First-principles data

1. Cs₂InRhTe₂Se₂ (R-3m), temperature: 300, doping: 20: r²SCAN with spin-orbit coupling conductivity mass with 10²⁰ electrons per cm³ at 300 K 0.71 mₑ, peak power factor with electrons at 300 K for 10 fs 12.5 μW/(cm K²), peak power factor with electrons at 300 K for 10 fs along the best axis 18.6 μW/(cm K²), conductivity mass with 10²⁰ holes per cm³ at 300 K 1.28 mₑ, peak power factor with holes at 300 K for 10 fs 2.9 μW/(cm K²), peak power factor with holes at 300 K for 10 fs along the best axis 4.3 μW/(cm K²)